Compound & Case & Theory & Remark & Electronic energy of transition state 1 (indium–fluorine bond formation) referenced to the infinitely separated reactants [kJ mol⁻¹] & Electronic energy of the uncleaved intermediate with a new non-water group attached to the metal, relative to the sum of the isolated reactant energies [kJ mol⁻¹] & Electronic energy of TS2 (In-O bond cleavage and H transfer) relative to the separated reactants [kJ mol⁻¹] \\
\hline
aqueous cleavage of the In-O bond of In(OH)2(H2O)-OZn(OH)(H2O)2 (a cluster model of an oxide of In, Ga, Zn or Sn, such as IGZO or ITO) by HF with H3O⁺ & microsolvated by 3 additional H2O, c(preassociated etchant) = 1 mol/L, entering ligand first adds to the metal center & ωB97M-V/SMD//B3LYP-D4 & this method missed its lab check; includes the metal's uptake of water; the metal may hold too few waters; forms with a further bridge, which can be much lower, were left out & -173.3 & -199.4 & -151.7 \\